Calculations on gaseous ZrCl2(NH2)2 (name: diamidodichlorozirconium) with ωB97M-V without VV10//ωB97X-D3(BJ) (remark: not checked against measurements) yield a rotationally averaged electronic polarisability in the static limit of 13.2 Å3.
Calculations on the aqueous equilibrium [ZrCl3(OH)(H2O)2] + Cl⁻ + H⁺ ⇌ [ZrCl4(H2O)2] + H2O with LC-ωPBE-D3(BJ)/SMD//B3LYP-D4 with no outer waters and a literature proton hydration energy (remark: not checked against measurements, and ωB97M-V/SMD's mean absolute error on binding constants is 8.1 log units) yield a log_10 K (25 °C) of 4.1.
Calculations on R3c-Li0.909Na0.091NbO3, 180° wall on (11-20) (the Y wall, one random arrangement of 220 sites) with r²SCAN+rVV10 (remark: not checked against measurements) yield a domain wall energy of 169 mJ/m² and a mean energy barrier for one-step propagation of a planar domain wall of 30 mJ/m².
Calculations on the gas-phase reaction PH2Br → PH + HBr with r²SCAN-D4//PBE0-D3(BJ) (remark: not checked against measurements) yield a ΔH_298K for the reaction of 223.7 kJ/mol.
Calculations on oxygen vacancy with incorporated nitrogen near the interface between amorphous HfO2 and the amorphous In2O3 beneath it (2.4 Å into the a-In2O3 from interface 1) with HSE06 (remark: one site in one model) yield a total spin magnetisation in charge state +2 of 1 Bohr magnetons, a length of the shortest bond formed by the N atom, with O, charge state +2 of 1.344 angstrom, a Q(N) from IAO analysis, charge state +2 of -0.33 e and a Hirshfeld spin moment of the N atom carrying the most spin, charge state +2 of 0.55 Bohr magnetons.
Calculations on the surface reaction Al(CH3)Br2_ads → AlBr2_ads + CH3_ads at the Al/Sc-terminated (111) surface of Al3Sc with harmonic transition-state theory on optB88-vdW//rev-vdW-DF2 (remark: the same calculation in rev-vdW-DF2 missed its lab check on barriers) yield a log10(kf/s⁻¹) at 200 °C of 2.3, a log10(kf/s⁻¹) at 300 °C of 4.0, a log10(kf/s⁻¹) at 400 °C of 5.1, a log10(k_rev/s⁻¹) at 300 °C, per site at unit coverages of 7.8 and a log10 γ at 300 °C, γ = reaction probability per gas-surface collision of 0.0.
With r²SCAN on HSE06 geometries, we obtain for a vacancy of Si in zinc-blende SiGe (F-43m) (an ordered alloy, charge +1, spin 1/2, about C3v symmetry, nucleus: Si with 4 Ge at 2.40 Å, 4.68 Å from the atom with the most spin, mean of 3 alike) (remark: sensitive to the k-mesh) a spin-up minus spin-down electron count in the atom's Voronoi cell of -0.001 electrons.
Experiment gives GaN (P63mc) a thermal conductivity of 2 W/(cm K) (single crystal, 1e+18 carriers per cm³, along c, 298 K, n-type, laser flash). With PBEsol (partly with r²SCAN force constants) + Boltzmann transport (3- and 4-phonon and isotope scattering), we obtain for wurtzite GaN (P63mc) (remark: only informally compared with measurements) an in-plane (⊥ c) lattice thermal conductivity at 300 K of 225 W m-1 K-1 and a lattice thermal conductivity along the c axis at 300 K of 223 W m-1 K-1.
With PBE0-D4//rev-vdW-DF2, we obtain for solid Mo(C11H19N2)O2Cl (C11H19N2 has SMILES CC(C)(C)c1cc(C(C)(C)C)[n-]n1) (molecular crystal, space group Cc, 4 formula units per primitive cell) (remark: the same calculation in rev-vdW-DF2 missed its lab check on differences between like compounds) a sublimation energy excluding zero-point and thermal contributions of 102.8 kJ/mol, an estimated sublimation enthalpy ΔH_sub at 298 K (static ΔE_sub − 2RT) of 97.8 kJ/mol and a van der Waals (D4) contribution to the static-lattice sublimation energy of 108.0 kJ/mol.
Calculations on the deprotonation of aqueous [Ga(H2O)6]³⁺ to give [Ga(OH)(H2O)5]²⁺ and H⁺ with ωB97M-V/SMD//B3LYP-D4 with 12 explicit outer waters (remark: this method missed its lab check; the method's mean absolute error on like measurements is 1.6 log units; a structure keeps a stray imaginary mode) yield a pK_a at 25 °C of 2.2 and a standard Gibbs free energy change for the reaction at 25 °C of 12.7 kJ/mol.
Calculations on the product-complex minimum on the gas-phase potential energy surface for the protolysis Pt(CH2CHCH2)2 + HCl → Pt(CH2CHCH2)Cl + CH3CHCH2 (in the singlet electronic state) with ωB97M-V//ωB97X-D3(BJ) (remark: not checked against measurements) yield a 298 K enthalpy referenced to the isolated reactants of -114.7 kJ/mol.
With CCSD(T)//ωB97X-D3(BJ), we obtain for the gas-phase ligand exchange RuCl2(CO)3 + Si2H6 → RuHCl(CO)3 + SiH3SiH2Cl (remark: not checked against measurements) a 298 K reaction enthalpy of -76.4 kJ/mol.
Calculations on the reaction O-[C3H9Si]* + Ru(EtCp)2 → O-Ru(EtCp)* + [C3H9Si]EtCp (Ru(EtCp)2 = bis(ethylcyclopentadienyl)ruthenium) at a full inhibitor layer of (dimethylamino)trimethylsilane (bound by SiMe3(NMe2) + H* → SiC3H9* + C2H7N; 2.5 per nm²), less one molecule per cell, on (101)-oriented α-cristobalite SiO2 with single ≡Si–OH groups at a surface concentration of 4.9 nm⁻² (at a gas pressure of 10 Pa, in a 1.63 nm² simulation cell) with transition-state theory on optB88-vdW//r²SCAN+rVV10 (remark: not checked against measurements; a higher saddle may lie on the way; from a constrained structure, not a true saddle; the separated products may be too high; with estimated vibrations) yield a log10 of the net turnover frequency in s⁻¹ at 150 °C, neglecting competing reactions of -34.7, a log10 of the net turnover frequency in s⁻¹ at 250 °C, neglecting competing reactions of -27.6 and a log10 of the net turnover frequency in s⁻¹ at 350 °C, neglecting competing reactions of -23.3.
Calculations on H2 on CO-precovered Ru(0001) (9.8 CO/nm²) (periodic surface cell of 1.02 square nanometres) with r²SCAN+rVV10//rev-vdW-DF2 (remark: the same calculation in rev-vdW-DF2 missed its lab check on clean surfaces) yield an Ead (negative = bound) of -0.49 eV.
With r2SCAN, we obtain for the coincidence interface of Pnma NiSi(010) with two sheets of graphene (4:21 surface unit cell match, twist angle 12.6°, graphene strain 2.4% and 1%) (remark: not checked against measurements; an idealized interface; a lower structure may exist) a work of cleaving inside the NiSi, leaving its interfacial layer attached of 2.81 J m-2.
With ωB97M-V//ωB97X-D3(BJ), we obtain for the gas-phase dissociation TaO(OMe)3⁻ → Ta(OMe)3 + O⁻ (remark: not checked against measurements; the ion is at best metastable) a dissociation energy at 0 K of 6.04 eV.